compound, symmetry, case, method, remark, highest phonon wavenumber at q = 0 (without LO–TO splitting) [cm⁻¹]
ZnCdHgSe3, P3m1, -, DFT (PBEsol), without LO-TO splitting, 214
ordered SrHf0.5Ti0.5O3, Amm2, started as Amm2, DFT (PBEsol), without LO-TO splitting, 778
MoSi2-type Au2Al, -, at 8 GPa, EAM (force field), without LO-TO splitting, 249
ordered PbSe0.5Te0.5, R-3m, -, PET-OMat-S (machine-learned potential), without LO-TO splitting, 119
CdZn2Te3, I-4m2, +4.5% shear strain between [001] and [110], r2SCAN+D3(BJ)-ATM, without LO-TO splitting, 187
ordered Hf0.25Zr0.75S2, Amm2, -, MACE-MPA-0+D3(BJ) (machine-learned potential), without LO-TO splitting, 339
B2NP, R3m, -, DFT (PBEsol), without LO-TO splitting, 989
ordered BaZr0.5Ti0.5O3, P4mm, -3% biaxial strain in the (110) plane, PET-OMAD-S (machine-learned potential), without LO-TO splitting, 792
rock salt HfC, Fm-3m, -, DFT (r2SCAN), without LO-TO splitting, 421
WSeTe, P63mc, -, r2SCAN+D3(BJ)-ATM, without LO-TO splitting, 283
Mg3ZnO4, P4/mmm, at 2.5 GPa, rigid-ion Morse (force field), without LO-TO splitting, 678
Cd2ZnTe3, Imm2, "-3% biaxial strain in the (010) plane, other dimensions held", DFT (PBEsol), without LO-TO splitting, 198